{"compound": "4H-SiC", "space_group": "#186", "system": "B_C-Sc_Si pair, in its lowest form at each charge", "method": "HSE06", "remark": "not checked against measurements", "lowest principal elastic dipole moment at charge -1 and EF = Ev (positive sign: defect expands the lattice) [eV]": 14.0, "median eigenvalue of Pij for q = -1 and EF = Ev (positive = lattice expansion) [eV]": 21.8, "maximum principal elastic dipole, charge -1, EF − E_VBM = 0 (positive for expansion) [eV]": 22.9}
{"compound": "α-quartz GeO2", "system": "Al_Ge-F_O pair, in its lowest form at each charge", "method": "r2SCAN", "remark": "not checked against measurements", "lowest principal value of the force dipole tensor at defect charge q = 0 (positive when it dilates the crystal) [eV]": -0.6, "P2 (q = 0), elastic dipole tensor eigenvalue with P1 ≤ P2 ≤ P3 (positive for expansion) [eV]": 0.5, "largest principal value of the elastic dipole tensor in charge state 0 (positive for lattice expansion) [eV]": 3.0}
{"compound": "wurtzite GaN", "system": "Cd_Ga-F_i pair, in its lowest form at each charge", "method": "DD-r²SCAN", "remark": "the pair may not be bound; not checked against measurements", "lowest principal elastic dipole moment at charge -2 and EF = Ev (positive sign: defect expands the lattice) [eV]": 20.1, "median eigenvalue of Pij for q = -2 and EF = Ev (positive = lattice expansion) [eV]": 21.5, "maximum principal elastic dipole, charge -2, EF − E_VBM = 0 (positive for expansion) [eV]": 24.6}
{"compound": "cubic BAs", "space_group": "#216", "system": "Be_B-Vac_B pair, in its lowest form at each charge", "method": "DD-r²SCAN", "remark": "the spin is unsure; not checked against measurements", "lowest principal elastic dipole moment at charge -1 and EF = Ev (positive sign: defect expands the lattice) [eV]": -11.4, "median eigenvalue of Pij for q = -1 and EF = Ev (positive = lattice expansion) [eV]": 4.0, "maximum principal elastic dipole, charge -1, EF − E_VBM = 0 (positive for expansion) [eV]": 14.5}
{"compound": "sphalerite (ZnS)", "system": "Co_Zn, in its lowest form at each charge", "method": "r2SCAN", "remark": "not checked against measurements", "lowest principal elastic dipole moment at charge -1 and EF = Ev (positive sign: defect expands the lattice) [eV]": -2.9, "median eigenvalue of Pij for q = -1 and EF = Ev (positive = lattice expansion) [eV]": -2.9, "maximum principal elastic dipole, charge -1, EF − E_VBM = 0 (positive for expansion) [eV]": -1.1}
{"compound": "low quartz (SiO2)", "system": "Mg_Si-P_Si pair, in its lowest form at each charge", "method": "HSE06", "remark": "not checked against measurements", "lowest principal elastic dipole moment at charge -1 and EF = Ev (positive sign: defect expands the lattice) [eV]": -2.7, "median eigenvalue of Pij for q = -1 and EF = Ev (positive = lattice expansion) [eV]": 0.3, "maximum principal elastic dipole, charge -1, EF − E_VBM = 0 (positive for expansion) [eV]": 8.0}
{"compound": "zircon-type HfSiO4", "system": "Si_Hf-H_i pair, in its lowest form at each charge", "method": "DD-r²SCAN", "remark": "not checked against measurements", "lowest principal elastic dipole moment at charge +1 and EF = Ev (positive sign: defect expands the lattice) [eV]": -20.9, "median eigenvalue of Pij for q = +1 and EF = Ev (positive = lattice expansion) [eV]": -9.6, "maximum principal elastic dipole, charge +1, EF − E_VBM = 0 (positive for expansion) [eV]": 10.8}
{"compound": "ordered Hf0.5Zr0.5O2", "space_group": "#7", "system": "Sc_Hf-Y_Zr pair, an ordered alloy, in its lowest form at each charge", "method": "DD-r²SCAN", "remark": "not checked against measurements", "lowest principal value of the force dipole tensor at defect charge q = 0 (positive when it dilates the crystal) [eV]": 8.0, "P2 (q = 0), elastic dipole tensor eigenvalue with P1 ≤ P2 ≤ P3 (positive for expansion) [eV]": 17.9, "largest principal value of the elastic dipole tensor in charge state 0 (positive for lattice expansion) [eV]": 20.5}